Computed values

Within r2SCAN+rVV10, the band of the symmetric Mo-O stretch of O bonded to Mo and Ni (one mode per cell) at the reacting site after the step MoO2Cl2 → MoO2Cl* + Cl* on Ni(111) with no preadsorbed species (0.8 nm² surface cell) (remark: not checked against measurements; the product may have lower forms) is found to have an infrared band strength per cell for out-of-plane polarisation of 2.1 km/mol.

The band of the O-H stretch of OH bonded to Hf and Si (one mode per cell) at the reacting site before the step Hf-O-H* + Hf(NMe2)4 → Hf-O-Hf(NMe2)3* + HNMe2 (earlier: HfCl4 binds at O-H and loses Cl as HCl, then H2O replaces the grafted group's Cl with OH, releasing HCl (three times)) on (101)-oriented alpha-cristobalite SiO2 with 4.9 Q3 Si-OH surface sites per nm² (1.6 nm² surface cell) was studied in GGA-PBEsol (remark: not checked against measurements; rough, from few k-points), where its per-cell infrared absorption intensity summed over x and y in the surface plane equals 170 km/mol.

The band of the antisymmetric N-H stretch of weakly hydrogen-bonded NH2 bonded to Si (one mode per cell) at the reacting site after the step N-H* + Hf(NMe2)4 → N-Hf(NMe2)3* + HNMe2 on β-Si3N4(0001) with NH2 and NH coverages of 6.0 and 6.0 nm⁻² (1.5 nm² surface cell) was studied in GGA-PBEsol (remark: not checked against measurements; the product may have lower forms; rough, from few k-points), where its per-cell infrared absorption intensity summed over x and y in the surface plane equals 29 km/mol.

Within GGA-PBEsol, the band of the antisymmetric deformation of SiH3 bonded to Si (4 modes per cell) at the reacting site after the step Si2H6(g) → SiH3* + SiH3* (at the two atoms of one dimer (bare Si and bare Si)) on otherwise hydrogen-passivated Si0.75Ge0.25(001)-2×1 surface (2.4 nm² surface cell) (remark: not checked against measurements; the product may have lower forms; rough, from few k-points) is found to have a per-cell infrared absorption intensity summed over x and y in the surface plane of 250 km/mol.

Within rev-vdW-DF2, the band of the bend of OH bonded to Mo and Si (the lower in wavenumber of 2 such; one mode per cell) at the reacting site after the step O-H* + MoO2Cl2 → O-MoO2Cl* + HCl on 4H-SiC(0001) passivated with one OH group per surface silicon (1.0 nm² surface cell) (remark: not checked against measurements; an idealized termination; the product may have lower forms) is found to have an infrared band strength per cell for out-of-plane polarisation of 19 km/mol.

The band of the twist of NH2 bonded to two Ir (the higher in wavenumber of 2 such; one mode per cell) at the reacting site after the step N2H4 → NH2* + NH2* (N2H4 dissociates at its N-N bond) on Ir(111) with no preadsorbed species (1.0 nm² surface cell) was studied in rev-vdW-DF2 (remark: not checked against measurements; the product may have lower forms), where its infrared band strength per cell for out-of-plane polarisation equals 0.0 km/mol.

The band of the bend of CH bonded to two C and Ru (the 6th highest in wavenumber of 6 such; 3 modes per cell) at the reacting site before the step C5H5* → C5H4* + H* (earlier: Cp is adsorbed alone) on Ru(0001) with no preadsorbed species (1.0 nm² surface cell) was studied in r2SCAN+rVV10 (remark: not checked against measurements), where its infrared band strength per cell for out-of-plane polarisation equals 16 km/mol.

Within GGA-PBEsol, the band of the bend of CH bonded to two C (the 3rd highest in wavenumber of 9 such; 2 modes per cell) at the reacting site after the step Si-H* + SiPh(OMe)3 → Si-SiPh(OMe)2* + MeOH on Si(100)-(2×1)-H phase with all dimers doubly occupied as H–Si–Si–H (1.2 nm² surface cell) (remark: not checked against measurements; the product may have lower forms; rough, from few k-points) is found to have a per-cell infrared absorption intensity summed over x and y in the surface plane of 10 km/mol.

Within rev-vdW-DF2, the band of the skeletal bend at CH bonded to two C (mixed with the skeletal bend at CH bonded to two C and Cu; skeletal bend at C bonded to two C and N; the highest in wavenumber of 5 such; one mode per cell) at the reacting site after the step aniline → NHPh* + H* (aniline dissociates at a bond to H) on Cu(111) with no preadsorbed species (0.9 nm² surface cell) (remark: not checked against measurements; the product may have lower forms) is found to have an infrared band strength per cell for out-of-plane polarisation of 0.0 km/mol.

The band of the skeletal bend at N bonded to two C and two Mo (mixed with the rock of CH3 bonded to N; symmetric Mo-N stretch of N bonded to two C and two Mo; one mode per cell) at the reacting site before the step NMe2* → NMe* + CH3* (earlier: NMe2 is adsorbed alone) on Mo(110) with no preadsorbed species (1.1 nm² surface cell) was studied in r2SCAN+rVV10 (remark: not checked against measurements), where its infrared band strength per cell for out-of-plane polarisation equals 0.0 km/mol.

The band of the rock of CH3 bonded to N (mixed with the antisymmetric N-C stretch of CH3 bonded to N; the 3rd highest in wavenumber of 4 such; 6 modes per cell) at the reacting site after the step C-H* + Hf(NMe2)4 → C-Hf(NMe2)3* + HNMe2 on diamond(111), with one H on each top C atom (0.9 nm² cell) was studied in GGA-PBEsol (remark: not checked against measurements; the product may have lower forms), where its infrared band strength per cell for out-of-plane polarisation equals 0.4 km/mol.

The band of the symmetric Al-O stretch of OH bonded to two Al (one mode per cell) on amorphous Al2O3 with 7.2 OH/nm² (1.1 nm² surface cell) was studied in r2SCAN+rVV10 (remark: not checked against measurements; one small patch, and a learned potential made the glass; less sure, as it couples to atoms that were held), where its infrared band strength per cell for out-of-plane polarisation equals 11 km/mol.

The band of the bend of OH bonded to Ga and In (the lower in wavenumber of 2 such; one mode per cell) at the reacting site before the step O-H* + O-SiH3* → (O)2SiH2* + H2 (earlier: SiH3(NiPr2) binds at O-H and loses NiPr2 as HNiPr2) on amorphous InGaZnO4 with 6.9 OH/nm² (1.2 nm² surface cell) was studied in GGA-PBEsol (remark: not checked against measurements; one small patch, and a learned potential made the glass; less sure, as it couples to atoms that were held), where its infrared band strength per cell for out-of-plane polarisation equals 13 km/mol.

Within GGA-PBEsol, the band of the Mo-O stretch of O bonded to Mo and Ti (mixed with the symmetric Mo-O stretch of O bonded to Mo and two Ti; one mode per cell) at the reacting site after the step MoO2Cl2 → MoO2Cl* + Cl* on clean rutile TiO2(110) (1.1 nm² surface cell) (remark: not checked against measurements; the product may have lower forms) is found to have an infrared band strength per cell for out-of-plane polarisation of 56 km/mol.

Within rev-vdW-DF2, the band of the bend of OH bonded to Hf (one mode per cell) at the reacting site before the step O-H* + HfCl4 → O-HfCl3* + HCl on amorphous HfO2 with 6.7 OH/nm² (1.2 nm² surface cell) (remark: not checked against measurements; one small patch, and a learned potential made the glass) is found to have an infrared band strength per cell for out-of-plane polarisation of 9.7 km/mol.

The band of the antisymmetric Zr-O stretch of OH bonded to two Zr (2 modes per cell) at the reacting site after the step O-H* + MoO2Cl2 → O-MoO2Cl* + HCl on hydroxylated (001) face of monoclinic-phase ZrO2 with bridge-bonded OH at an areal density of 7.5 nm⁻² (1.1 nm² surface cell) was studied in rev-vdW-DF2 (remark: not checked against measurements; the product may have lower forms; less sure, as it couples to atoms that were held), where its infrared band strength per cell for out-of-plane polarisation equals 7.6 km/mol.